- Cu$_4$Cd$_3$GeBi$_4$ (space group P-43m): PBEsol+D3(BJ) (remark: doubtful: it includes the strain energy of another functional's geometry) E$_f$ 0.13 eV per atom
- MoGa$_{12}$ (space group Im-3): hybrid DFT (HSE06) (remark: doubtful: it includes the strain energy of another functional's geometry) E$_f$ -0.05 eV per atom